Calculated properties

Formula & Space group & Theory & Remark & Result \\
\hline
Ba2SrRhO6 & C2/m & DFT-HSE06 & - & calculated smallest valence-to-conduction band separation at the same k-point 1.45 eV \\
LiIn$_2$PuI$_6$ & R3, No. 146 & r²SCAN+U & - & calculated smallest valence-to-conduction band separation at the same k-point 1.38 eV; calculated band gap with SOC 1.38 eV \\
LiEuGdS$_3$ & C2/m, No. 12 & DFT-HSE06 & - & calculated smallest valence-to-conduction band separation at the same k-point 0.79 eV \\
Sr$_2$ZrSnO$_6$ & P2$_1$/c, No. 14 & DFT-HSE06 & - & calculated smallest valence-to-conduction band separation at the same k-point 6.00 eV; calculated band gap with SOC 5.93 eV; calculated minimum direct band gap with spin-orbit coupling 6.01 eV \\
BeZnGe2As4 & I-42m & GW (G0W0 from HSE06) & - & calculated smallest valence-to-conduction band separation at the same k-point 1.00 eV; Z factor at the valence band edge 0.78; CBM quasiparticle weight Z 0.79 \\
PdP$_2$ & Pa$\bar{3}$, No. 205 & DFT-r2SCAN & - & calculated smallest valence-to-conduction band separation at the same k-point 0.83 eV \\
Cs$_2$KMn$_2$Cl$_7$ & I4/mmm, No. 139 & DFT-HSE06 & - & calculated smallest valence-to-conduction band separation at the same k-point 5.58 eV \\
Na$_2$AgRhF$_8$ & Cmmm, No. 65 & DFT-HSE06 & - & calculated smallest valence-to-conduction band separation at the same k-point 2.05 eV \\
Na5TaO5 & C2/c & DFT-r2SCAN & - & calculated smallest valence-to-conduction band separation at the same k-point 3.08 eV; calculated band gap with SOC 3.08 eV \\
AgB$_2$O$_4$ & I$\bar{4}$2d, No. 122 & DFT-HSE06 & - & calculated smallest valence-to-conduction band separation at the same k-point 2.02 eV \\
Cu$_2$SiSe$_3$ & Imm2, No. 44 & DFT-HSE06 & - & calculated smallest valence-to-conduction band separation at the same k-point 0.57 eV; calculated band gap with SOC 0.50 eV; calculated minimum direct band gap with spin-orbit coupling 0.55 eV \\
Ho$_2$Ti$_2$O$_5$S$_2$ & I4/mmm, No. 139 & DFT-HSE06 & 4f levels left out & calculated smallest valence-to-conduction band separation at the same k-point 1.84 eV \\